Computed values

According to PET-OMAD-S (machine-learned potential), InCuY₂ in Fm-3m, no. 225 has a shear modulus (Hill average) of 25.77 GPa, a Young's modulus (Hill average) of 68.16 GPa, an elastic constant C11 of 86.94 GPa, an elastic constant C12 of 52.51 GPa, an elastic constant C44 of 33.77 GPa and a Poisson's ratio (Hill average) of 0.323.
At the SevenNet-0 (machine-learned potential) level, HgBa₃N₂O in P4/mmm, no. 123 shows a shear modulus (Hill average) of 24.51 GPa, a Young's modulus (Hill average) of 63.42 GPa, an elastic constant C11 of 73.55 GPa, an elastic constant C12 of 29.79 GPa, an elastic constant C13 of 38.16 GPa and an elastic constant C33 of 116.4 GPa.
At the GGA-PBEsol level, HgBeGeTe₄ in I-4, no. 82 shows a shear modulus (Hill average) of 19.21 GPa, a Young's modulus (Hill average) of 48.72 GPa, an elastic constant C11 of 49.16 GPa, an elastic constant C12 of 22.79 GPa, an elastic constant C13 of 29.37 GPa and an elastic constant C33 of 56.61 GPa.
At the SevenNet-l3i5 (machine-learned potential) level, NiLa3O in Pm-3m shows a shear modulus (Hill average) of 13.08 GPa, a Young's modulus (Hill average) of 35.89 GPa, an elastic constant C11 of 74.80 GPa, an elastic constant C12 of 32.49 GPa, an elastic constant C44 of 9.39 GPa and a Poisson's ratio (Hill average) of 0.372.